Simulation summary

Formula	Space group	System	Theory	Calculated energy band gap [eV]
InTaO₄	C2/m	under uniaxial strain of +1.5% in the [010] direction, other dimensions fixed	HSE06	5.1
Cd₂Zn₂S₃Se	Cmm2	ε_[010] = +3.6%, uniaxial	r2SCAN0	3.1
Na₂SrGeCl₆	R3	using the Ag₂SrGeCl₆ cell parameters	evGW0@PBEsol	6.2
KNaCu₂Se₂	P-3m1	-	HSE06	1.2
rhombohedral LaFeO₃	R-3c	ε_[0001] = -3%, uniaxial	LDA	0.0
MgZrGa₆	P4/mmm	-	r2SCAN+D3(BJ)	0.0
BaTiAs₂O₈	P-3	-	r2SCAN	3.3
La₂Au₃Ga	Pmm2	using the Sr₂Au₃Ga cell parameters	optB86b-vdW	0.0